When the H interstitial (H_i) in Cu2HgGeTeSe3 (space group Cm) is calculated with a hydrogen-like model (on r²SCAN+rVV10's band mass) (remark: a hydrogen-like estimate), the defect's deepest level, from the nearer band edge is 0.00 eV and the defect's donor level, below the conduction-band bottom is 0.00 eV.
We ran a hydrogen-like model (on r²SCAN+rVV10's band mass) on Li substituting for Mg (LiMg) in chalcopyrite MgSnAs2 (remark: a hydrogen-like estimate) and found that its defect's deepest level, from the nearer band edge is 0.03 eV and its dopant acceptor level above the valence-band top is 0.03 eV.
We ran r²SCAN+rVV10, against HSE06's band edges on the H interstitial (H_i) in CdBe4Te5 (space group C2) and found that its defect's deepest level, from the nearer band edge is 0.75 eV, its defect's donor level, below the conduction-band bottom is 1.91 eV, its defect's acceptor level, above the valence-band top is 0.75 eV and its formation energy of interstitial H⁺ at the valence-band top is 1.34 eV.
We ran r²SCAN+rVV10, against HSE06's band edges on interstitial H in InAl2Sb3 (space group Cc) and found that its defect's deepest level, from the nearer band edge is 0.53 eV, its defect's donor level, below the conduction-band bottom is 1.09 eV, its defect's acceptor level, above the valence-band top is 0.53 eV and its formation energy of interstitial H⁺ at the valence-band top is 1.40 eV.